Sr4As2O [#139] was studied in r2SCANh, where its formation energy equals -1.87 eV/atom.
Within r2SCAN+rVV10, half-Heusler CaAuBi is found to have a formation energy of -0.80 eV/atom.
Within r²SCAN, Ti2Ta3Mo4 [#164] is found to have a formation energy of -0.12 eV/atom.
Within r²SCAN, TiSn9O20 [#12] is found to have a formation energy of -2.00 eV/atom.
Within HSE, CaGa2S4 [#14] is found to have a formation energy of -1.24 eV/atom.
Within r2SCAN+rVV10, ZnGa2TeS3 [#10] is found to have a formation energy of -0.67 eV/atom.
Within HSE, AgCuInGaTe4 [I-4] is found to have a formation energy of -0.42 eV/atom.
Within r2SCAN+rVV10, CsTlO2 [#166] is found to have a formation energy of -1.14 eV/atom.
Sc6Pd5 [#71] was studied in r²SCAN, where its formation energy equals -0.79 eV/atom.
Experimentally, K2SO4 (arcanite, Pnma) has a formation enthalpy of -1437.8 kJ/mol (298 K). K2SO4 [#11] (no spin) was studied in r2SCAN+rVV10, where its formation energy equals -2.05 eV/atom.
AlIrSe4 [P2/m] (no spin) was studied in r2SCAN+rVV10, where its formation energy equals -0.50 eV/atom.
NaPrO2 [#141] was studied in r²SCAN, where its formation energy equals -2.85 eV/atom.
Experimentally, RbN3 (I4/mcm) has a formation enthalpy of -0.29 kJ/mol. α-RbN3 [#140] was studied in r2SCANh, where its formation energy equals -0.15 eV/atom.
Within r2SCAN+rVV10, RbHfSe2 [#166] (no spin) is found to have a formation energy of -1.47 eV/atom.
Ce6PaO12 [#148] was studied in r²SCAN, where its formation energy equals -3.81 eV/atom.
Within r²SCAN, CsCl-type LuRh is found to have a formation energy of -1.02 eV/atom.